formula, space group, system, functional, result
1T-TiTe2, -, -1.6% biaxial strain in the (0001) plane, r²SCAN+rVV10, DOS within ~0.2 eV of EF 0.427 states/eV per atom; mean magnitude of the group velocity on the Fermi surface 4.182 10⁵ m/s; strain energy per atom 3.985 meV/atom; average in-plane stress (tensile positive) -1.450 GPa
TiPtSSe3, P3m1, -, r²SCAN+D3(BJ), mean atomic volume 21 Å^3/atom